formula  symmetry  functional  energy spacing of the two uppermost valence bands [eV]
C13H13BrO3  Cc  r²SCAN+rVV10  0.00
C4H5N3BrCl  P-1  r²SCAN+rVV10  0.05
Ca2HgAs2  Cmc21  r²SCAN+rVV10  0.10
rock-salt BaTe  Fm-3m  r²SCAN+rVV10  0.00
monoclinic SF6  -  r²SCAN+rVV10  0.00
C28H40O2  P-1  r²SCAN+rVV10  0.00
SrGa2O4  I-42d  r2SCAN meta-GGA  0.00
Cs3NbPo4  I-43m  r²SCAN+rVV10  0.00